Simulation summary

| Formula | Case | Theory | Remark | Shortest bond length Sn-F [Å] | Longest bond length Sn-F [Å] | Shortest bond length Sn-O (to the surface) [Å] | Longest bond length Sn-O (to the surface) [Å] | Height above the adsorbate-free surface's top heavy atom [Å] |
|---|---|---|---|---|---|---|---|---|
| α-Al₂O₃ (0001) (hydroxylated, bridging OH: 15.3 nm⁻²) | Sn atom (bonded to 4 F, and to 2 O of the surface) of intact adsorbed SnF4, coverage 0.73 per nm² | r²SCAN+rVV10 | at best metastable, as a reacted form is lower; a bond of the surface opens | 1.91 | 1.98 | 2.15 | 2.17 | 2.1 |